Calculated properties

Formula & Symmetry & Case & Theory & Remark & Result \\
\hline
full-Heusler MnCo₂Sn & - & point defect Ge_Co, doped with 25% germanium & vdW-DF2 & doubtful: the cells may differ in a second way, such as a distortion that only some of them made, so their differences needn't come from the stated change & average DOS within approximately ±0.4 eV of the Fermi level 0.848 states/eV per atom; spin polarization near EF -40.10 %; total magnetic moment per cell 10.59 Bohr magnetons; maximum spin magnetic moment on a single atom 3.656 Bohr magnetons \\
Pd₃AuBi₆Sb₂ & R3̄ & - & HSE03 & - & average DOS within approximately ±0.4 eV of the Fermi level 0.394 states/eV per atom \\
Ti₃MnCr₄ & Im3̄m & - & DFT (LDA) & - & average DOS within approximately ±0.4 eV of the Fermi level 1.366 states/eV per atom \\
MoFeRh₁₄ & P4/mmm & - & DFT (LDA) & - & average DOS within approximately ±0.4 eV of the Fermi level 1.245 states/eV per atom; spin polarization near EF 2.88 %; maximum spin magnetic moment on a single atom 2.815 Bohr magnetons \\
Sc₃Au₃Zn₂Sn & Amm2 & - & hybrid DFT (HSE06) & - & average DOS within approximately ±0.4 eV of the Fermi level 0.332 states/eV per atom \\
ordered LaIr₂As₀.₅P₁.₅ & P4̄m2 & neutral point defect Irᵢ, cell size N_atoms = 30 & DFT (r2SCAN) & - & average DOS within approximately ±0.4 eV of the Fermi level 0.386 states/eV per atom \\
Ag5ZnIn & P4/mmm & neutral Zn vacancy, 28-atom cell & mTASK & - & average DOS within approximately ±0.4 eV of the Fermi level 0.291 states/eV per atom \\
Ru₃Ir₂Cu₂Al₃ & P1̄ & neutral point defect V_Ru (14-fold site), cell size N_atoms = 30 & r2SCAN+SOC & - & average DOS within approximately ±0.4 eV of the Fermi level 0.805 states/eV per atom \\
MgPt₅Ga & P4/mmm & neutral point defect Bᵢ, cell size N_atoms = 28 & DFT-PBEsol & - & average DOS within approximately ±0.4 eV of the Fermi level 0.653 states/eV per atom \\
YNi₄Ga₆ & P6̄m2 & neutral point defect Ni_Ga (12-fold site), cell size N_atoms = 33 & HISS & - & average DOS within approximately ±0.4 eV of the Fermi level 0.296 states/eV per atom \\
RuPt₂ & I4/mmm & neutral point defect Hᵢ, cell size N_atoms = 27 & AM05 & - & average DOS within approximately ±0.4 eV of the Fermi level 1.325 states/eV per atom \\
CuPtF₆ & R3̄ & - & DFT (r2SCAN) & - & average DOS within approximately ±0.4 eV of the Fermi level 0.345 states/eV per atom; spin polarization near EF -99.89 %; maximum spin magnetic moment on a single atom 0.793 Bohr magnetons \\
Hf3Rh2Al3 & P-62m & neutral Rh-on-Hf antisite, 24-atom cell & rMS-RPBEl & - & average DOS within approximately ±0.4 eV of the Fermi level 0.527 states/eV per atom \\
HfRuGa₅ & P4/mmm & point defect Ti_Hf, 1 out of 4 & OFR2 & - & average DOS within approximately ±0.4 eV of the Fermi level 0.379 states/eV per atom \\
Sc5GeTe5 & P-1 & - & DFT (r2SCAN) & - & average DOS within approximately ±0.4 eV of the Fermi level 0.306 states/eV per atom \\
TiCu₃S₄ & P4̄3m & point defect Cl_S, 1 out of 16 & hybrid DFT (HSE06) & - & average DOS within approximately ±0.4 eV of the Fermi level 0.493 states/eV per atom \\